Computed values

anti-K2NiF4-type Ca<sub>4</sub>Sb<sub>2</sub>O was studied in SevenNet-l3i5 (machine-learned potential), where its E<sub>form</sub> equals -1.6 eV per atom.